First-principles data

Compound	Symmetry	System	Theory	Remark	Result
Sc6Se3Te2S4	-	two-dimensional (2D) nanosheet	HSE03	doubtful: it includes the strain energy of another functional's geometry	energy of mixing from Sc2SeTe2 and Sc2SeS2 as such sheets 29.47 meV/atom
AlVSe2S2	No. 6	two-dimensional (2D) nanosheet, 1 layer	PBE+D3(BJ)	-	calculated band gap 0.00 eV
Hf5CPN3	No. 8	-	PET-OMat-S (machine-learned potential)	-	shear modulus (Hill average) 123.3 GPa; Young's modulus (Hill average) 310.9 GPa; highest zone-centre vibration of the computed cell 605.2 cm⁻¹; energy of mixing from Hf5CN4 and Hf5CP4 in the I4/m structure 162.8 meV/atom; Poisson's ratio (Hill average) 0.261; longitudinal speed of sound in a polycrystal 5.550 km/s
YAlSi (110) surface	No. 63	3.7 Å film	LDA	doubtful: it includes the strain energy of another functional's geometry	surface energy 1.66 J/m2
Ga13C2	No. 166	neutral H interstitial defect, 30-atom cell	PBEsol	-	largest shift of a host atom 1.284 Å
Na3VO4	No. 121	neutral vanadium on the Na site (site 1 of 2), under +2.4% of biaxial strain in the (001) plane, 32-atom cell	PBEsol	-	mean outward shift of the defect site's first shell of neighbours -0.352 Å; largest shift of a host atom 0.355 Å
BaSrTiSnO6	No. 25	neutral H interstitial defect, 30-atom cell, from the pure elements	r2SCAN	doubtful: it includes the strain energy of another functional's geometry	defect formation energy 1.79 eV
PbSi4C5	No. 160	neutral C vacancy defect (site 2 of 5), 30-atom cell, from the pure elements	PBE+D3	doubtful: it includes the strain energy of another functional's geometry	defect formation energy 2.71 eV
ordered Ge0.125Si0.875	No. 146	C incorporated on the Ge sublattice, 1 in 4	LDA	doubtful: it includes the strain energy of another functional's geometry	substitution energy 1.10 eV
Si2GeSn	P3m1	(11-20) surface, 4.1 Å film, hydrogen-capped	r2SCAN	-	distance between the film's outermost nuclei other than H 2.131 Å; shortest distance between two atoms other than H 2.381 Å
3R-MoSe2	-	-	PBE+D3(BJ)	-	volume 19.6 Å³/atom
MgCdSnSiO6	R3	neutral Cd-on-Sn antisite, 70-atom cell, from the pure elements	WC	doubtful: it includes the strain energy of another functional's geometry	defect formation energy 4.30 eV
ZrPtP2F2	No. 6	-	PBE+D3(BJ)	-	calculated band gap 0.00 eV
MnP-type CrP	-	Mn incorporated on the Cr sublattice, 1 in 16	r2SCAN	-	density of states within about 0.4 eV of the Fermi level 0.810 states/eV per atom
ZnIn2TeSe3	No. 8	-	r2SCAN	-	calculated band gap 1.10 eV
TiSiN2O	No. 9	-	rSCAN	doubtful	hole mass (harmonic mean over directions) 2.423 m_e